DFT results

| crystal | functional | remark | result |
|---|---|---|---|
| Ti-ended Ti2AlN (0001) covered by Ca (111) | r2SCAN+rVV10 | - | ideal work of separation 2.34 J m⁻²; adhesion energy Wad (capped at twice the metal's surface energy) 1.12 J m⁻²; θc 0 deg; separation between the metal and substrate slabs 2.85 Å |
| MgF2 (110)/KCl (100) stack | r2SCAN+rVV10 | - | ideal work of separation 0.335 J m⁻²; minimum distance across the interface d_min 2.81 Å; interface dipole Δ 0.691 eV |
| Ba2HfS4 (001)/TmOI (001) stack | r2SCAN+rVV10 | - | ideal work of separation 0.242 J m⁻²; minimum distance across the interface d_min 3.65 Å; interface dipole Δ 0.118 eV |
| Cr (100)/V (100) stack | r2SCAN+rVV10 | - | ideal work of separation 5.46 J m⁻²; minimum distance across the interface d_min 2.57 Å; contact potential difference V_CPD -0.0233 eV |
| Ho2O3 (110)/ZnTiO3 (10-14) stack | r2SCAN+rVV10 | - | ideal work of separation 1.83 J m⁻²; minimum distance across the interface d_min 1.88 Å; interface dipole Δ -1.85 eV |
| InAs (110)/ScNiSb (110) stack | r2SCAN+rVV10 | - | ideal work of separation 1.96 J m⁻²; minimum distance across the interface d_min 2.40 Å; interface dipole Δ 0.215 eV |
| Cu (111)/Bi2Te2Se (0001) stack | r2SCAN+rVV10 | this method failed a lab check: work of separation | ideal work of separation 1.00 J m⁻² |
| InGaAs2 (112) [zincblende (110)]/monoclinic Al2O3 (100) stack, coincidence cell 2 | r2SCAN+rVV10 | - | ideal work of separation 0.306 J m⁻²; minimum distance across the interface d_min 3.02 Å; interface dipole Δ -0.391 eV |